Computed values

compound & space group & case & theory & remark & result \\
\hline
tetragonal ordered Si$_{0.5}$Ge$_{0.5}$ & #115 & +1.5% biaxial strain in the (100) plane, other dimensions held & GFN1-xTB (tight binding) & - & energy relative to the unstrained cell 5.592 meV/atom; mean in-plane stress, positive in tension 2.480 GPa \\
CuVO3 & Im-3 & -1% biaxial strain in the (001) plane & SevenNet-l3i5 (machine-learned potential) & - & energy relative to the unstrained cell 0.233 meV/atom; mean in-plane stress, positive in tension -2.070 GPa \\
orthorhombic S$_3$SeSnV & #46 & +2% biaxial strain in the (001) plane, other dimensions held & PET-OMat-S (machine-learned potential) & - & energy relative to the unstrained cell 3.267 meV/atom; mean in-plane stress, positive in tension 1.070 GPa \\
LaTeSe2O & P4/nmm & +2.25% biaxial strain in the (001) plane & r2SCAN meta-GGA & doubtful & energy relative to the unstrained cell 12.07 meV/atom \\